Within PBEsol, the band of the wag of PH2 bonded to Ge (one mode per cell) at the reacting site after the step PH3(g) → PH2* + H* (at the two atoms of one dimer (bare Ge and bare Ge)) on clean Si(001)-2×1 (2.4 nm² cell) (remark: the product may have lower forms) is found to have a harmonic wavenumber of 620 cm-1.